nitrogen on the oxygen site with added hydrogen near the interface of a-SiO2 on a-InGaZnO4, 1.3 Å into the a-InGaZnO4 from interface 1 by TASK (remark: one site in one model; a metastable level in HSE06; the glass itself may hold the carrier; the passivant doesn't stay bonded at the defect; its depth differs with its charge; the same calculation in HSE06 missed its lab check) → (+2/+1) charge transition level above the a-InGaZnO4 VBM 0.05 eV, (+1/0) charge transition level above the a-InGaZnO4 VBM 0.51 eV